First-principles data

PBEsol gives hexagonal Nb2RhAl3 (P63/mmc, hexagonal) a modulus of rigidity (Hill average) of 100.5 GPa, a modulus of elasticity (Hill average) of 252.9 GPa, an elastic stiffness constant C11 of 301.7 GPa, an elastic stiffness constant C12 of 87.37 GPa, an elastic stiffness constant C13 of 123.6 GPa and an elastic stiffness constant C33 of 301.1 GPa.
r2SCAN gives a neutral rhodium-on-platinum antisite in tetragonal RhPt (P4/nmm, tetragonal) (in the rhodium-rich limit, using a cell of 32 atoms) a defect formation energy of -0.04 eV.
HSE06 predicts that the (100) surface of Ba2Sr2Ca3 (P-1) (7.7 Å film) (remark: doubtful: it includes the strain energy of another functional's geometry) has a surface energy σ of 0.42 J/m^2.
PET-OMat-S (machine-learned potential) predicts that Zr10Mo10B2C13 (P-1) (close pair) (remark: doubtful: the cells may differ in a second way, such as a distortion that only some of them made, so their differences needn't come from the stated change) has an E(pair) − E(isolated defects) of 0.022 eV.
TM predicts that the (111) face of K2PtCl6-type Rb2HfCl6 (5.8 Å thick film) (remark: doubtful: it includes the strain energy of another functional's geometry) has a surface energy σ of 0.10 J/m^2.
HSE06 predicts that tetragonal CsRu2As2 (I4/mmm, tetragonal) (remark: doubtful: it includes the strain energy of another functional's geometry) has a ΔH_f of -0.48 eV atom⁻¹.
HSE06 gives the (010) face of monoclinic Ti2HfMoC4 (C2/m, monoclinic) (6.2 Å thick film) an electron work function of 3.91 eV.
HSE06 gives the (100) face of orthorhombic LaCo2Ga5 (Immm, orthorhombic) (6.0 Å thick film) a calculated energy band gap of 0.00 eV.